Simulation summary

Q: What does r²SCAN give for Al₁₂RhIr₃ (space group #44)?
A: The avg. distance from Rh to its 11 NNs is 2.656 Å.